Computed values

Task: estimate the r²SCAN result for the Nb_Hf-Nᵢ associate in m-hafnium dioxide (defect charge +2, C1 point symmetry).
Answer: interatomic distance d_N–O from the defect N, averaged over 2 adjacent O atoms 1.462 Å and total magnetic moment (spin contribution) 0 μB

Task: estimate the HSE06 result for fcc cesium (at the r2SCAN equilibrium geometry).
Answer: ρ₀λ figure of merit in the constant-mean-free-path approximation 31.6 ×10⁻¹⁶ Ω m²

Q: What does LC-ωPBE-D3(BJ)/SMD//B3LYP-D4 give for the aqueous cleavage of the Si-O bond of Si(OSiH3)2(CH3)-OSiH3 (a cluster model of a low-k organosilicate) by acid hydrolysis with H3O⁺ (3 further explicit waters, etchant at 1 mol/L, associative path) (remark: this method missed its lab check; probably too high, as the hydronium must stay beside the bond)?
A: The Gibbs free energy of association of the separated reactants into the reactant complex at 25 °C is 45.4 kJ mol⁻¹, the Gibbs free energy of the first transition state (Si-O bond formation and H transfer) relative to the separated reactants at 25 °C is 94.9 kJ mol⁻¹, the Gibbs free energy of the intermediate (adduct) relative to the separated reactants at 25 °C is 82.7 kJ mol⁻¹, the Gibbs free energy of TS2 (Si–O bond cleavage) relative to the separated reactants at 25 °C is 89.7 kJ mol⁻¹ and the Gibbs free energy of the product complex relative to the separated reactants at 25 °C is 63.0 kJ mol⁻¹.

Task: estimate the scalar-relativistic r2SCAN result for a single gas-phase pair of neutral Zn and La atoms (spin-polarized (unrestricted), lowest state found).
Answer: expectation value of the S² operator with the atoms 0.3 Å apart 0.75, expectation value of the S² operator with the atoms 0.35 Å apart 0.75, expectation value of the S² operator with the atoms 0.4 Å apart 0.75, expectation value of the S² operator with the atoms 0.45 Å apart 3.76, expectation value of the S² operator with the atoms 0.5 Å apart 3.75 and expectation value of the S² operator with the atoms 0.6 Å apart 8.75

Q: What does HSE06 on r2SCAN geometries give for a Ga atom (bonded to 4 O; 2.99 Å from the defect) at an O vacancy holding one H (charge +1; as H on metal; the missing O was bonded to 2 In and 1 Ga; nearest metals In at 2.0 Å, In at 2.1 Å, Ga at 3.0 Å, In at 3.3 Å and Zn at 3.3 Å) in a-InGaZnO (In:Ga:Zn = 1:2:1) (remark: such values missed their lab check; a learned potential made the glass)?
A: The ⁷¹Ga NMR quadrupolar coupling parameter C_Q is 47.3 MHz.

Task: estimate the RPBE result for Cl on a Si site at the Σ5 (310)[001] symmetric tilt grain boundary of CaF2-type CoSi₂ (solute coverage of one atom per 0.89 nm²) (remark: not checked against measurements; a lower, rearranged form isn't counted; the host has moments that may be an artifact; the fracture surfaces are metastable).
Answer: Rice-Wang change in cleavage work per impurity atom (negative when embrittling), impurity at its minimum-energy site on either cleaved surface -2.59 eV

Q: What does ωB97M-V//ωB97X-D3(BJ) give for the gas-phase fragmentation of the ZrI anion to I⁻ and neutral Zr (remark: not checked against measurements; an atom's spin-orbit lowering may be too small)?
A: The 0 K dissociation energy is 1.45 eV.

Task: estimate the rev-vdW-DF2 result for the reaction Rh(hfac)(CO)2* + O* → Rh(hfac)(CO)* + CO2* on Rh(111) (hfac: hexafluoroacetylacetonate) (remark: the saddle is only one stage's, and another may be higher; DFT didn't follow the whole path).
Answer: Rh–C distance in the transition state, breaking bond 1.99 Å, length of the forming C-O bond in the transition state 1.64 Å, magnitude of the TS imaginary frequency with the slab atoms held fixed 354 cm^-1, Bader charge on the adsorbate in the transition state (net) -1.40 e and E_ZPE(TS) − E_ZPE(IS) -0.02 eV

Task: estimate the HSE06 result for a Zn_La center in A-lanthanum(III) oxide (total magnetic moment 2 μB for q = +1 and 1 μB for q = 0) (remark: the same atoms are lower as another defect; the host also self-traps holes; from an extrapolated curve; such barriers missed their lab check, and real ones can be far lower).
Answer: classical barrier to hole trapping by the defect in charge state 0, from configuration-coordinate curves 0.03 eV and Marcus-theory energy barrier to hole capture, initial charge 0 0.04 eV

Q: What does r2SCAN+rVV10 give for the reaction Si-O + H2O → Si-OH + H-O of one molecule with one Si-O bond in vitreous La₂Si₂O₇ (for cleavage of one typical Si–O bond of length 1.59 Å, Si center bound to 4 O, departing O bound to 1 Si and 2 La, angles at O of 95° and 119° to the bond) (remark: not checked against measurements; a learned potential made the glass; other bonds change too; the search is unsure in glasses with a metal)?
A: The pre-reactive complex energy relative to the separated reactants (free molecule and empty glass) is 0.12 eV.

Q: What does LDA on rescaled PBEsol geometries give for the type-B ledge (close-packed, with a triangular microfacet as its riser) on the (111)-oriented surface of metallic lead in Fm3̄m, No. 225 (one atomic layer in height, derived from (332) without reconstruction, steps separated by terraces of width 16.1 Å) (remark: the same calculation in r2SCAN+rVV10 missed its lab check; not converged with the slab's thickness or the k-mesh)?
A: The E_step per period along the step is 120 meV and the ledge energy per unit length is 34.7 meV/Å.

Q: What does ωB97M(2)//PBE0-D3(BJ) give for the gas-phase reaction SiMe3(NEtMe) → SiHMe3 + MeN=CHMe (remark: not checked against measurements)?
A: The reaction enthalpy at 298 K is 127.6 kJ mol⁻¹.

Task: estimate the r2SCAN ΔSCF on r2SCAN+rVV10 geometries result for a Cl atom (in BCl; bonded to B) of reacted BCl3 (split into BCl (on Co) and 2 × Cl (on Co)) on uncovered (0001) face of cobalt (adsorbed at an areal density of 1.19/nm²) (remark: its lab check passed, but had no case like this; other products may be lower).
Answer: Cl 2p3/2 core-level binding energy (CLBE, Fermi-level reference, aligned to one measured peak) 199.10 eV

Task: estimate the HSE06 on r2SCAN+rVV10 geometries result for anatase TiO2 with 1 Ca for Ti and 2 interstitial H in 16 formula units (lowest arrangement found, stress-free) (remark: the same calculation in r2SCAN+rVV10 missed its lab check; the rutile cell can't hold a distortion that may lower it; these methods wrongly put other TiO2 phases below rutile).
Answer: total energy referenced to the rutile polymorph -82.3 meV per formula unit

Task: estimate the RPBE result for a single Mo adatom on Zn-substituted Ta(110) (Zn in 1/4 of the top layer) (remark: not checked against measurements; the added element's arrangement is assumed).
Answer: hopping barrier along the easiest diffusion direction 1.201 eV and surface exchange barrier 0.837 eV

Task: estimate the r²SCAN result for the O_C-Hᵢ associate in 4H-silicon carbide (4H polytype, charge -1, C1 symmetry, local vibrational mode: the highest of 4).
Answer: harmonic frequency 1893 cm^-1 and harmonic frequency with the defect's H replaced by D 1358 cm^-1

Q: What does B2GP-PLYP-D3(BJ)//ωB97X-D3(BJ) give for the gas-phase DEA reaction WO₂S + e⁻ → WOS + O⁻ (remark: not checked against measurements; a ground state's spin is unsure)?
A: The thermodynamic threshold energy at 0 K is 5.22 eV.

Task: estimate the r2SCAN+SOC + Boltzmann transport with a constant mean free path result for Ni₂TaTe₂ in Pnma, No. 62 (relaxed using the r2SCAN functional, b the shortest axis and c the longest) (remark: not checked against measurements; without dispersion, so weakly bound layers or chains may lie too far apart).
Answer: transverse ordinary magnetoresistance Δρ/ρ0 (three-axis mean, B × mean free path = 100 T·nm) 3.1 %, transverse ordinary magnetoresistance Δρ/ρ0 (three-axis mean, B × mean free path = 1000 T·nm) 96 %, longitudinal orbital magnetoresistance Δρ/ρ at Bℓ = 100 T nm, averaged over three axes 0.68 % and longitudinal orbital magnetoresistance Δρ/ρ at Bℓ = 1000 T nm, averaged over three axes 13 %

Task: estimate the r²SCAN result for P substituting for W at the coincidence interface of tetragonal WSi2(110) with Si-terminated 3C-SiC(111) (one impurity atom per 0.71 nm², near-coincidence match of 4:9 surface cells, in-plane rotation 0.2°, misfit accommodated by straining SiC -1.7% and -2.5%) (remark: this method missed its lab check; an idealized interface, with no sites tried inside the SiC).
Answer: solute-induced change in the work of separation per solute atom in the Rice-Wang model, solute on the WSi₂ side after fracture (negative = embrittling) -1.45 eV and shift in the work of separation per unit interface area due to segregation, for cleavage leaving the solute on WSi₂ -0.33 J/m²

Q: What does r²SCAN give for heavily cerium-doped β-Ga₂O₃ (C2/m) with dopants occupying 4.17% of the gallium sites (1.6×10²¹ atoms/cm³) (periodic array of neutral dopants, site beside 6 O, at the undoped r2SCAN lattice, site symmetry m) (remark: not checked against measurements)?
A: The avg. NN bond length at the Ce atom is 2.290 Å, the shortest distance from Ce to an atom in its first coordination shell is 2.191 Å, the longest bond distance from Ce to its first coordination shell is 2.388 Å, the Ce offset from the regular lattice position is 0.30 Å, the net magnetisation per impurity atom is 0.82 μB and the average nearest-neighbor distance of the replaced atom in the undoped crystal is 1.998 Å.

Q: What does DLPNO-CCSD(T)/CBS//B3LYP-D4 plus ωB97M-V/SMD solvation with no outer waters and a literature proton hydration energy give for the ionization of neutral VOF₂(OH)(H₂O)₂ in water yielding the VO₂F₂⁻ anion, H⁺ and 2 H₂O (remark: the same calculation in ωB97M-V/SMD missed its lab check; the method's mean absolute error on like measurements is 4.4 log units; a large T1 diagnostic)?
A: The acid ionization constant (pK_a) at 25 °C is -6.1.

Task: estimate the optB88-vdW//r2SCAN+rVV10 result for the reaction Hf(NMe2)4 → C8H23HfN4* + H* (by C-H scission; Hf(NMe2)4 = tetrakis(dimethylamido)hafnium) at a full inhibitor layer of bis(dimethylamino)dimethylsilane (bound by SiMe2(NMe2)2 → SiC4H12N* + C2H6N*; 1.3 per nm²), less one molecule per cell, on clean (110) facet of W (1.48 nm² supercell) (remark: not checked against measurements).
Answer: energy of the transition state with respect to the separated reactants -1.68 eV, barrier height measured from the adsorbed state 0.44 eV, ΔETS, inhibited minus uninhibited surface, each at its best site 1.24 eV and ΔE_rxn (separated reactants → adsorbed products) -2.52 eV

Task: estimate the RPBE on rescaled r2SCAN geometries result for a free-standing 1.17 nm thick (010) film of NiSi in Pnma (7 atomic layers, 300 K, current along [001]) (remark: not checked against measurements).
Answer: conductance per unit width in the ballistic limit (Fermi energy shifted by -0.2 eV) 7.21 G₀/nm, conductance per unit width in the ballistic limit (Fermi energy shifted by -0.1 eV) 6.75 G₀/nm, conductance per unit width in the ballistic limit (Fermi energy shifted by +0.1 eV) 7.33 G₀/nm and conductance per unit width in the ballistic limit (Fermi energy shifted by +0.2 eV) 7.06 G₀/nm

Task: estimate the r2SCAN+rVV10//rev-vdW-DF2 result for MoCl adsorbed on Mo(111) (remark: the same calculation in rev-vdW-DF2 missed its lab check).
Answer: energy of formation from Mo(s), HCl(g) and H₂(g) -2.24 eV

Q: What does r²SCAN give for an O atom (neighbours Ga at 1.85 Å (which has 3 O), Ga at 1.86 Å (5 O), Zn at 2.00 Å (4 O); 2.99 Å from the defect) at an O vacancy (charge +1; the missing O was bonded to 1 In and 2 Ga; nearest metals Ga at 1.7 Å, In at 2.2 Å, Ga at 2.5 Å, Zn at 3.0 Å and Ga at 3.5 Å) in amorphous InGaZnO₄ with a low mass density of 5.53 g cm⁻³ (remark: a learned potential made the glass; it may ionize in a larger cell; this form is never the stable one in HSE06)?
A: The s contribution to the local spin moment in the PAW sphere is 0.005 electrons and the p-projected spin density integrated over the atomic PAW sphere is 0.053 electrons.

Q: What does HSE06 on r2SCAN geometries give for a Zn atom (bonded to 4 O and 1 H; to 5 O without the defect; 2.11 Å from the defect) at an O vacancy holding two H (charge +2; as one H on metal and a hydroxyl; the missing O was bonded to 2 Ga and 2 Zn; nearest metals Ga at 1.8 Å, Zn at 2.2 Å, Ga at 2.3 Å, Zn at 2.5 Å and Ga at 3.2 Å) in gallium zinc oxide (amorphous, 5 Ga per 1 Zn) (remark: such values missed their lab check; a learned potential made the glass)?
A: The QCC C_Q for Zn-67 is 12.7 MHz.

Q: What does r2SCAN with semicore states give for a Ga atom (bonded to 4 O at 1.82 to 1.89 Å) (the 3rd highest in coupling of 3 such) in a-InGaZnO (In:Ga:Zn = 1:3:2) (quenched, defect-free, sample ID 1) (remark: such values missed their lab check; a learned potential made the glass)?
A: The ⁷¹Ga NMR quadrupolar coupling parameter C_Q is 17.7 MHz.

Q: What does ωB97M-V/C-PCM//B3LYP-D4 give for the aqueous cleavage of the Si-F bond of Si(OSiH3)3-F (a cluster model of fluorinated SiO2) by H3PO4 (1 M etchant, 3 more waters treated explicitly, associative channel) (remark: this method missed its lab check)?
A: The Gibbs free energy of association of the separated reactants into the reactant complex at 25 °C is 30.6 kJ mol⁻¹, the Gibbs free energy of the intermediate (adduct) relative to the separated reactants at 25 °C is 54.6 kJ mol⁻¹, the Gibbs free energy of TS2 (Si–F bond cleavage with H transfer) relative to the separated reactants at 25 °C is 78.6 kJ mol⁻¹ and the Gibbs free energy of the product complex relative to the separated reactants at 25 °C is 52.1 kJ mol⁻¹.

Task: estimate the r2SCAN+rVV10 result for O_Se point defect in a free-standing Cairo-pentagonal PdSe₂ monolayer (remark: a lower bound, as the guest's own compounds aren't counted; not checked against measurements).
Answer: E_f (q = 0, Se-rich, μ_O from O₂ gas) 0.02 eV and E_f (q = 0, Pd-rich, μ_O from O₂ gas) -0.23 eV

Q: What does HSE06 give for an O vacancy near the interface of amorphous SiO2 on amorphous InGaZnO4 (1.3 Å into the amorphous InGaZnO4 from interface 1, at a site bonded to 1 Ga + 2 In) (remark: one site in one model; one charge is only metastable; the glass itself may hold the carrier; not converged with the cell's size; a lower structure may be missing; this method missed its lab check)?
A: The (+2/+1) charge transition level above the a-InGaZnO₄ VBM is 3.45 eV, the EC − Et (+2/+1, a-InGaZnO₄) is -0.83 eV, the (+2/+1) charge transition level above the a-SiO₂ VBM is 3.82 eV, the EC − Et (+2/+1, a-SiO₂) is 3.65 eV, the (+2/0) charge transition level above the a-InGaZnO₄ VBM is 2.80 eV and the EC − Et (+2/0, a-InGaZnO₄) is -0.17 eV.

Q: What does PBEsol give for layer-ordered wurtzite GaN with Sc on 41.7% of cation sites, all in every second (0001) cation layer (unstrained single-domain Ga₂₈Sc₂₀N₄₈ supercell) (remark: not checked against measurements)?
A: The piezoelectric modulus e33 is 1.44 C/m2, the piezoelectric modulus e31 is -0.40 C/m2, the piezoelectric modulus e15 is -0.30 C/m2 and the effective thin-film piezoelectric coefficient e31,f is -1.17 C/m2.

Task: estimate the r2SCAN+rVV10 result for one Sc adatom on unsupported graphene with a four-atom hole (a C and its three first neighbours) whose 6 dangling bonds are each passivated by one H (at the saddle point for penetration through the sheet).
Answer: structural deformation energy of the sheet 1.01 eV